Simulation summary

PBE run on CdMgS2 in P3m1 finished: unit-cell parameter a = 4.123 Å, unit-cell edge length c = 6.674 Å, ρ = 3.395 g/cm^3, mean NN distance = 2.494 Å, minimum first-shell coordination distance d_min of Cd = 2.549 Å, d_max from Cd to its first coordination shell = 2.569 Å